* Hg₄Mg₆Sr₅P₁₀ (C2/m, No. 12): r²SCAN formation energy -0.90 eV/atom